First-principles data

Within DFT (r2SCAN), the (01-18) surface of CaZr3C2N2 in R-3m is found to have an E_ads of NH2 (r2SCAN) of -0.11 eV.